Calculated properties

Within PBEsol on HSE06 geometries, an Y_{Si} center in c-Si (charge state 0, total spin 1/2, approximate point group C1) (remark: sensitive to the k-mesh) is found to have a N↑ − N↓ summed over all Si atoms of 0.95 electrons and a N↑ − N↓ summed over all Y atoms of 0.05 electrons.